First-principles data

Task: estimate the r2SCAN+rVV10 result for the removal of one surface atom as GeF(g) on Ge(111) with one H on every top Ge atom after H→F exchange of 4.8 per nm² (1.25 nm^2 surface supercell) (remark: not checked against measurements; an upper bound).
Answer: E_removal (easiest site found, any ligands from the surface) 4.70 eV

Q: What does HSE06//r2SCAN+rVV10 give for the removal of one surface atom as H2O(g) on hydroxylated (111) surface of MgO bearing 13.1 bridging OH groups per nm², following uptake of 1.1 HCl molecules per nm² (0.92 nm^2 surface supercell) (remark: not checked against measurements; an upper bound)?
A: The E_removal (easiest site found, any ligands from the surface) is 0.51 eV.

Q: What does r2SCAN+rVV10 give for the removal of one surface atom as ZrF4(g) on rearranged form of bare monoclinic ZrO2(001), after adsorbing 5.6 HF per nm² (1.07 nm² cell) (remark: not checked against measurements; a rebuilt layer, which a real surface needn't reach; an upper bound)?
A: The E_removal (easiest site found, any ligands from the surface) is 5.07 eV.

Task: estimate the HSE06//r2SCAN+rVV10 result for the removal of one surface atom as SiCl4(g) on HCl-dosed β-Si3N4(10-10) with 4.5 nm⁻² NH2 and 4.5 nm⁻² NH, at HCl coverage 6.0 nm⁻² (1.32 nm^2 surface supercell) (remark: not checked against measurements; an upper bound).
Answer: E_removal (easiest site found, any ligands from the surface) 2.54 eV

Q: What does HSE06//r2SCAN+rVV10 give for the removal of one surface atom as CH(g) on diamond(111), with one H on each top C atom (0.88 nm² cell) (remark: not checked against measurements; an upper bound)?
A: The E_removal (easiest site found, any ligands from the surface) is 11.79 eV.

Q: What does r2SCAN+rVV10 give for the removal of one surface atom as SiI(g) on Si(100)-p(2×2) + 1.7 I/nm², adsorbed on the bare buckled-dimer surface (1.18 nm^2 surface supercell) (remark: not checked against measurements; an upper bound)?
A: The E_removal (easiest site found, any ligands from the surface) is 5.85 eV.

Q: What does RPBE//r2SCAN+rVV10 give for the removal of one surface atom as Pd(g) on O-covered Pd(111) at a coverage of 1.3 O atoms/nm², starting from the clean surface (0.79 nm^2 surface supercell) (remark: not checked against measurements; an upper bound; its electronic state is in doubt; r2SCAN+rVV10's magnetism here may be an artefact)?
A: The E_removal (easiest site found, any ligands from the surface) is 3.99 eV.

Q: What does rev-vdW-DF2//r2SCAN+rVV10 give for the removal of one surface atom as WO2Cl2(g) on initially adsorbate-free monoclinic WO3(001) after uptake of 5.5 HCl per nm² (1.08 nm^2 surface supercell) (remark: not checked against measurements; an upper bound)?
A: The E_removal (easiest site found, any ligands from the surface) is 3.57 eV.

Task: estimate the HSE06//r2SCAN+rVV10 result for the removal of one surface atom as SiHF2(g) on 4H-SiC(0001) with one H per top Si atom, after an uptake of 6.1 HF nm⁻² (0.98 nm^2 surface supercell) (remark: not checked against measurements; a rebuilt layer, which a real surface needn't reach; an upper bound; on the hexagonally stacked one of this polytype's two terraces).
Answer: E_removal (easiest site found, any ligands from the surface) 2.81 eV

Task: estimate the r2SCAN+rVV10 result for the removal of one surface atom as H2O(g) on rearranged form of fluorinated hexagonal La2O3(0001), with F, after adsorbing 5.0 HF per nm² (1.20 nm^2 surface supercell) (remark: not checked against measurements; a rebuilt layer, which a real surface needn't reach; an upper bound).
Answer: E_removal (easiest site found, any ligands from the surface) 1.51 eV

Q: What does rev-vdW-DF2//r2SCAN+rVV10 give for the removal of one surface atom as MoO2Cl2(g) on O-precovered Mo(110) (θ_O = 0.5 ML, 2×1, threefold hollows) after Cl adsorption to a coverage of 10.7 nm⁻² (1.12 nm^2 surface supercell) (remark: not checked against measurements; a rebuilt layer, which a real surface needn't reach; an upper bound)?
A: The E_removal (easiest site found, any ligands from the surface) is 2.78 eV.

Q: What does rev-vdW-DF2//r2SCAN+rVV10 give for the removal of one surface atom as H2O(g) on surface formed by adsorbing HCl on bare Cu2O(111) at an areal density of 2.4 nm⁻² (1.24 nm^2 surface supercell) (remark: not checked against measurements; a rebuilt layer, which a real surface needn't reach; an upper bound)?
A: The E_removal (easiest site found, any ligands from the surface) is 1.09 eV.

Task: estimate the r2SCAN+rVV10 result for the removal of one surface atom as NH3(g) on initially bare ZrN(100), after adsorbing 9.5 H per nm² (0.84 nm² cell) (remark: not checked against measurements; an upper bound).
Answer: E_removal (easiest site found, any ligands from the surface) 3.39 eV

Q: What does RPBE//r2SCAN+rVV10 give for the removal of one surface atom as TaF5(g) on TaN(100) slab (cubic polymorph), initially bare, with F surface coverage of 20.8 atoms per square nanometre (0.77 nm^2 surface supercell) (remark: not checked against measurements; a rebuilt layer, which a real surface needn't reach; an upper bound; r2SCAN+rVV10's magnetism here may be an artefact; the slab may be too thin; the starting surface has a lower form)?
A: The E_removal (easiest site found, any ligands from the surface) is 1.42 eV.

Q: What does RPBE//r2SCAN+rVV10 give for the removal of one surface atom as AuH(g) on H-covered Au(100) at a coverage of 3.0 H atoms/nm², starting from the clean surface (1.34 nm^2 surface supercell) (remark: not checked against measurements; an upper bound)?
A: The E_removal (easiest site found, any ligands from the surface) is 1.70 eV.

Task: estimate the HSE06//r2SCAN+rVV10 result for the removal of one surface atom as H2O(g) on bare TiO2-terminated tetragonal SrTiO3(001) after adsorption of 2.5 HBr per nm² (1.21 nm^2 surface supercell) (remark: not checked against measurements; a rebuilt layer, which a real surface needn't reach; an upper bound).
Answer: E_removal (easiest site found, any ligands from the surface) 1.44 eV

Q: What does HSE06//r2SCAN+rVV10 give for the removal of one surface atom as NH3(g) on GaN(10-10) whose top Ga and N atoms carry one OH and one H respectively, after adsorbing 1.0 HCl per nm² (0.99 nm^2 surface supercell) (remark: not checked against measurements; a rebuilt layer, which a real surface needn't reach; an upper bound)?
A: The E_removal (easiest site found, any ligands from the surface) is 0.33 eV.

Task: estimate the r2SCAN+rVV10 result for the removal of one surface atom as SiS(g) on initially clean NiSi(010) (Pnma setting, b the shortest axis) after adsorption of 7.1 S/nm² (1.13 nm^2 surface supercell) (remark: not checked against measurements; a rebuilt layer, which a real surface needn't reach; an upper bound; the starting surface has a lower form).
Answer: E_removal (easiest site found, any ligands from the surface) 4.03 eV

Task: estimate the rev-vdW-DF2//r2SCAN+rVV10 result for the removal of one surface atom as GaF(g) on initially bare GaAs(110), after adsorbing 17.7 F per nm² (1.35 nm² cell) (remark: not checked against measurements; a rebuilt layer, which a real surface needn't reach; an upper bound).
Answer: E_removal (easiest site found, any ligands from the surface) 3.52 eV

Task: estimate the r2SCAN+rVV10 result for the removal of one surface atom as GeBr4(g) on asymmetric-dimer Si0.5Ge0.5(100)-p(2×2) dosed from the pristine state to 9.8 adsorbed Br per nm² (1.23 nm^2 surface supercell) (remark: not checked against measurements; a rebuilt layer, which a real surface needn't reach; an upper bound; one random arrangement of the alloy).
Answer: E_removal (easiest site found, any ligands from the surface) 3.34 eV

Task: estimate the rev-vdW-DF2//r2SCAN+rVV10 result for the removal of one surface atom as H2O(g) on surface of amorphous HfO2, initially clean, with HF adsorbed at an areal density of 15.1 nm⁻² (1.20 nm^2 surface supercell) (remark: not checked against measurements; a rebuilt layer, which a real surface needn't reach; an upper bound; one patch of a glass that a learned potential made).
Answer: E_removal (easiest site found, any ligands from the surface) 0.93 eV

Q: What does RPBE//r2SCAN+rVV10 give for the removal of one surface atom as H2O(g) on (010) surface of α-MoO3 with 5.4 HF per nm² adsorbed on the clean surface (1.29 nm^2 surface supercell) (remark: not checked against measurements; a rebuilt layer, which a real surface needn't reach; an upper bound; the slab may be too thin)?
A: The E_removal (easiest site found, any ligands from the surface) is 0.57 eV.

Q: What does HSE06//r2SCAN+rVV10 give for the removal of one surface atom as AlBr3(g) on (1-102) surface of α-Al2O3 with 4.1 HBr per nm² adsorbed on the clean surface (1.22 nm^2 surface supercell) (remark: not checked against measurements; an upper bound)?
A: The E_removal (easiest site found, any ligands from the surface) is 5.29 eV.

Task: estimate the r2SCAN+rVV10 result for the removal of one surface atom as SnBr4(g) on hydroxylated rutile SnO2(110), with 4.7 terminal OH and 4.7 bridging OH per nm², after replacing 4.7 OH per nm² by Br (1.29 nm² cell) (remark: not checked against measurements; an upper bound; sensitive to the slab's thickness).
Answer: E_removal (easiest site found, any ligands from the surface) 6.22 eV

Task: estimate the HSE06//r2SCAN+rVV10 result for the removal of one surface atom as InCl(g) on initially unpassivated In0.5Ga0.5As(110) with chlorine adsorbed to an areal density of 12.3 atoms/nm² (1.46 nm^2 surface supercell) (remark: not checked against measurements; a rebuilt layer, which a real surface needn't reach; an upper bound; the alloy is an ordered stand-in).
Answer: E_removal (easiest site found, any ligands from the surface) 1.49 eV

Q: What does RPBE//r2SCAN+rVV10 give for the removal of one surface atom as Rh(g) on initially bare Rh(111), after adsorbing 4.0 Br per nm² (0.75 nm² cell) (remark: not checked against measurements; an upper bound; r2SCAN+rVV10's magnetism here may be an artefact)?
A: The E_removal (easiest site found, any ligands from the surface) is 5.80 eV.

Q: What does RPBE//r2SCAN+rVV10 give for the removal of one surface atom as TiI4(g) on rearranged form of bare C54-TiSi2(001), after adsorbing 11.5 I per nm² (1.57 nm² cell) (remark: not checked against measurements; a rebuilt layer, which a real surface needn't reach; an upper bound)?
A: The E_removal (easiest site found, any ligands from the surface) is -1.40 eV.

Task: estimate the rev-vdW-DF2//r2SCAN+rVV10 result for the removal of one surface atom as WBr4(g) on Br-covered W(110) at a coverage of 7.1 Br atoms/nm², starting from the clean surface (0.85 nm^2 surface supercell) (remark: not checked against measurements; an upper bound).
Answer: E_removal (easiest site found, any ligands from the surface) 9.39 eV

Task: estimate the RPBE//r2SCAN+rVV10 result for the removal of one surface atom as YF3(g) on fluorinated (111) surface of bixbyite Y2O3 with 3.1 bridging F atoms per nm², following adsorption of 0.5 HF per nm² (1.94 nm^2 surface supercell) (remark: not checked against measurements; an upper bound).
Answer: E_removal (easiest site found, any ligands from the surface) 5.63 eV

Q: What does rev-vdW-DF2//r2SCAN+rVV10 give for the removal of one surface atom as IrO2(g) on O-covered Ir(100) at a coverage of 13.6 O atoms/nm², starting from the clean surface (1.18 nm^2 surface supercell) (remark: not checked against measurements; an upper bound)?
A: The E_removal (easiest site found, any ligands from the surface) is 4.92 eV.

Q: What does HSE06//r2SCAN+rVV10 give for the removal of one surface atom as H2O(g) on α-quartz SiO2(0001) with 9.7 F per nm², after adsorption of 1.4 HF per nm² (1.44 nm^2 surface supercell) (remark: not checked against measurements; a rebuilt layer, which a real surface needn't reach; an upper bound)?
A: The E_removal (easiest site found, any ligands from the surface) is 0.16 eV.

Q: What does rev-vdW-DF2//r2SCAN+rVV10 give for the removal of one surface atom as Ru(g) on S-covered Ru(10-10) at a coverage of 13.1 S atoms/nm², starting from the clean surface (0.92 nm^2 surface supercell) (remark: not checked against measurements; a rebuilt layer, which a real surface needn't reach; an upper bound; r2SCAN+rVV10's magnetism here may be an artefact)?
A: The E_removal (easiest site found, any ligands from the surface) is 8.30 eV.